ωB97X-D3(BJ) run on the transition state of the gas-phase silylation B(CH3)3 + Si2H6 → CH3B(CH3)SiH3 + SiH3CH3, singlet path finished: length of the breaking B–C bond = 1.96 Å, MBO of the breaking B–C bond = 0.48, silicon–silicon separation in the breaking bond = 2.85 Å, Mayer bond order (MBO) of the Si–Si bond being broken = 0.20, length of the forming B–Si bond = 2.07 Å, Mayer bond order of the developing boron–silicon bond = 0.82